Simulation summary

crystal & system & method & remark & energy relative to the polar phase [meV per 8-atom cell] \\
\hline
single layer of NbOI2-structured NbOClI with Cl and I alternating on the bridging sites and the metal atoms paired across Cl & nonpolar reference, at the polar phase's lattice & r²SCAN+rVV10 & not checked against measurements & 21.56 \\